Calculations on CsNaZnS2 in C2/c (+3% uniaxial strain along [100]) with r²SCAN yield a hole mass (harmonic mean over directions) of 0.934 m_e, an energy relative to the unstrained cell of 1.174 meV/atom and a uniaxial stress, positive in tension of 0.542 GPa.
With r²SCAN, we obtain for layered lithium niobite (uniaxial strain ∥ [1-100]: +1.5%) a hole mass (harmonic mean over directions) of 0.643 m_e, an energy relative to the unstrained cell of 2.522 meV/atom and a uniaxial stress, positive in tension of 5.967 GPa.
With vdW-DF-cx, we obtain for BaSrRhH5 in Imm2 (+1.2% uniaxial strain along [100]) (remark: doubtful) a hole mass (harmonic mean over directions) of 1.797 m_e.
With r²SCAN+D3(BJ)-ATM, we obtain for C6H14N2 in P2_1/c ((001) in-plane biaxial strain of +1.5%) a hole mass (harmonic mean over directions) of 2.317 m_e.
Calculations on Ca4Zr3O10 in I4/mmm (at 4 gigapascals) with PBEsol yield a hole mass (harmonic mean over directions) of 1.347 m_e.
With PBEsol, we obtain for Ba2Ag2HfS5 in C2/m (remark: doubtful: the gap is so narrow that the bands may be inverted) a hole mass (harmonic mean over directions) of 0.439 m_e.
Calculations on Bi2Si3O9 in P6_3/m ((10-10) in-plane biaxial strain of +1.5%) with r²SCAN yield a hole mass (harmonic mean over directions) of 2.265 m_e, an energy relative to the unstrained cell of 2.002 meV/atom and a mean in-plane stress, positive in tension of 1.841 GPa.
With r²SCAN+D3(BJ), we obtain for silane in I-43m ((111) in-plane biaxial strain of -2.4%) (remark: doubtful) a hole mass (harmonic mean over directions) of 1.278 m_e.
With r²SCAN, we obtain for C16H4Cl4P4 in P-1 a hole mass (harmonic mean over directions) of 2.078 m_e.
Calculations on MgSc2Se4 in I-4 with r²SCAN yield a hole mass (harmonic mean over directions) of 3.320 m_e, a shear modulus (Hill average) of 9.63 GPa, a Young's modulus (Hill average) of 25.60 GPa, an elastic constant C11 of 30.79 GPa and an elastic constant C12 of 21.38 GPa.
With r²SCAN, we obtain for β-TaNO in P21/c (at 20 GPa) (remark: doubtful) a hole mass (harmonic mean over directions) of 1.406 m_e.
Calculations on KCd2InS4 in I-42m with LMBJ yield a hole mass (harmonic mean over directions) of 1.189 m_e.
Calculations on Ca2USb2O10 in C2/m with PBEsol+U yield a hole mass (harmonic mean over directions) of 1.926 m_e.
Calculations on GePbMg2O4 in Pmm2 with rev-vdW-DF2 (remark: doubtful: the gap is so narrow that the bands may be inverted) yield a hole mass (harmonic mean over directions) of 0.994 m_e.
With r²SCAN, we obtain for Na2MgCdF6 in R3 (remark: doubtful) a hole mass (harmonic mean over directions) of 5.879 m_e.
Calculations on C2H6N10S2 in P-1 with r²SCAN yield a hole mass (harmonic mean over directions) of 1.542 m_e.
With r²SCAN+rVV10, we obtain for C10H6Ga2F4N4 in C2/m (+3% uniaxial strain along [001]) (remark: doubtful) a hole mass (harmonic mean over directions) of 3.018 m_e.
With r²SCAN, we obtain for LiGaGeO4 in I-4 (remark: doubtful) a hole mass (harmonic mean over directions) of 4.850 m_e.
With PBEsol, we obtain for Tl4CdHgSi2S8 in P-42m a hole mass (harmonic mean over directions) of 0.743 m_e and a median energy of the optical transitions of 4.554 eV.
Calculations on KCO2H in Cmcm (-2% biaxial strain in the (100) plane) with PBEsol yield a hole mass (harmonic mean over directions) of 2.487 m_e, a median energy of the optical transitions of 12.00 eV, an energy relative to the unstrained cell of 1.517 meV/atom and a mean in-plane stress, positive in tension of -0.681 GPa.
With r²SCAN, we obtain for YGeTaO6 in P-31c (remark: doubtful) a hole mass (harmonic mean over directions) of 2.409 m_e.
Calculations on CaMgYTaO6 in F-43m with MS2 yield a hole mass (harmonic mean over directions) of 1.117 m_e.
Calculations on MgCdMn4S2Se4 in P1 with r²SCAN (remark: not the ground state) yield a hole mass (harmonic mean over directions) of 0.371 m_e and a largest spin moment on one atom of 4.468 μB.
With TM, we obtain for CsInAs in C2/m (remark: doubtful) a hole mass (harmonic mean over directions) of 1.257 m_e.